Within MACE-MPA-0+D3(BJ) (machine-learned potential), Al2AsP (space group P-4m2) is found to have a ΔE_mix vs. F-43m AlP and F-43m AlAs of 5.605 meV per atom. Within HSEsol, Al4AsP3 (space group P-43m) (remark: doubtful: it includes the strain energy of another functional's geometry) is found to have a ΔE_mix vs. F-43m AlP and F-43m AlAs of 5.227 meV per atom. Within DFT (LDA), Al4As3P (space group P-43m) (remark: doubtful: it includes the strain energy of another functional's geometry) is found to have a ΔE_mix vs. F-43m AlP and F-43m AlAs of 4.625 meV per atom.